DFT results

With DFT-HSE06, we obtain for zinc blende tin carbide in F-43m (remark: doubtful: it includes the strain energy of another functional's geometry) an enthalpy of mixing ΔH_mix with respect to pure Fd-3m tin and Fd-3m carbon of 774.5 meV/atom.